Simulation summary

| Crystal | Symmetry | System | Theory | Remark | Substitutional energy [eV] |
|---|---|---|---|---|---|
| BeCd4Te5 | I-4, tetragonal | Se_{Te} (next to 4 Cd), 1 in 20 | r2SCAN meta-GGA | - | -0.4 |
| Rh2Pt9Au | P4/mmm, tetragonal | Ag_{Rh}, 1 in 4 | vdW-DF2 | - | 0.0 |
| YSc2Pd4In | R-3m, rhombohedral | Gd_{Y}, 1 in 4 | DFT (PBEsol) | - | 0.2 |
| LaScNiS3 | P21/m | Se substituting for S (4-fold site), 1 in 12 | mBEEF | doubtful: it includes the strain energy of another functional's geometry | 0.4 |